Computed values

- Al₂Cu₄TiSc (P4/mmm, tetragonal), neutral copper antisite on the aluminum site (8-fold site), 32-atom supercell: r2SCAN+rVV10 average DOS within approximately ±0.4 eV of the Fermi level 0.347 states/eV per atom
- Y₃Si (010) (Pnma, orthorhombic), film 13.6 angstroms in thickness: HSE12s electron work function 3.06 eV
- MnRb₂I₆ (111) (Fm3̄m, cubic), film 6.4 angstroms in thickness: mTASK largest local magnetic moment (spin contribution) 4.019 μB
- NbScGe (001) (P4/nmm, tetragonal), film 7.4 angstroms in thickness: LDA electron work function 2.88 eV